{"formula": "bare (010) surface of NiSi (space group Pnma, b < a and b < c)", "case": "surface Si atom (bonded to 4 Ni and Si, and to Si of the adsorbate; 0.2 Å above the adsorbate-free surface's top heavy atom) beside reacted SiMe3Cl (split into C3H9Si (on Si) and Cl (on Si)), adsorption density 0.89 nm⁻²", "xc": "r2SCAN+rVV10", "remark": "the thin slab distorts; the surface is metastable, as it has a lower form; other products may be lower", "minimum bond distance r_min(Si–Ni) [Å]": 2.28, "largest bond length d(Si–Ni) [Å]": 2.47, "Si-Si bond distance [Å]": 2.48, "d(Si–Si) to the adsorbate [Å]": 2.37}